Calculations on Cu2MgO4 (P2/m) with r²SCAN yield a volume of 10.0 Å³ per atom.